Calculated properties

Within PET-OMat-S (machine-learned potential), PdPtIn3 [P2/m] (remark: without LO-TO splitting) is found to have an ω_max(Γ) of 175 cm-1.